{"compound": "SnIn2GeP4", "space_group": "Fmm2", "system": "neutral Ge vacancy, 32-atom cell, from the pure elements", "method": "SOGGA", "remark": "doubtful: it includes the strain energy of another functional's geometry", "formation energy [eV]": 1.2}
{"compound": "RbGeF2Cl", "space_group": "P21/m", "method": "vdW-DF-C09", "remark": "doubtful: it includes the strain energy of another functional's geometry", "formation energy [eV/atom]": -2.3}
{"compound": "ordered Sr0.25Ca0.75Cu", "space_group": "P3m1", "system": "(11-20) surface, 4.2 Å thick layer", "method": "DFT (r2SCAN)", "surface energy [J/m2]": 0.8}
{"compound": "In5Al3Pd2Ce", "space_group": "Cm", "method": "HSE12s", "density of states within about 0.4 eV of the Fermi level [states/eV per atom]": 0.218, "spin polarisation near the Fermi level [%]": -0.16, "largest spin moment on one atom [μB]": 1.015}
{"compound": "CsAuTe2Se", "space_group": "C2/c", "system": "(010) surface, 13.2 Å film", "method": "hybrid DFT (HSE06)", "theoretical smallest direct gap [eV]": 1.550}
{"compound": "ZrSn4S10", "system": "P substituting for S (site 2 of 5) in a sheet, 1 in 20", "method": "DFT (r2SCAN)", "remark": "doubtful", "ionization energy [eV]": 6.5}
{"compound": "GaCo3", "system": "(100)-cut slab, ~7 Å thick, outermost Ga replaced by Sn", "method": "DFT (r2SCAN)", "net magnetic moment [μB/atom]": 1.3}
{"compound": "NiRhF6", "space_group": "P312", "method": "HSE12s", "theoretical gap between filled and empty levels [eV]": 2.659, "largest spin moment on one atom [μB]": 1.829}
{"compound": "Al4In2Te5Se", "space_group": "Cm", "method": "HSE06+D3", "theoretical band gap [eV]": 2.1}
{"compound": "YNiGe", "space_group": "Pnma", "system": "neutral Ge vacancy, 24-atom cell, from the pure elements", "method": "PET-OMat-S (machine-learned potential)", "formation energy [eV]": 2.7}
{"compound": "Ni3Co", "space_group": "Imm2", "system": "(100) surface, 3.7 Å thick layer", "method": "PET-OMat-S (machine-learned potential)", "surface energy [J/m2]": 2.4}
{"compound": "Pt2YCa", "space_group": "P4/mmm", "method": "DFT (PBEsol)", "formation energy [eV/atom]": -1.0}